DFT results

At the PBEsol level, Hf5Co3 (space group P4/mmm) shows a mean density of states in a window of roughly ±0.2 eV centred on E_F of 0.814 states/eV per atom, a spin polarization near E_F of -11.94 %, a G_Hill of 59.46 GPa, an E_Hill of 158.0 GPa, a second-order elastic constant C11 of 259.6 GPa and a second-order elastic constant C12 of 106.1 GPa.
At the HSE06 level, ZnPtSr₂ (space group Amm2) shows a formation energy per atom of -0.60 eV/atom.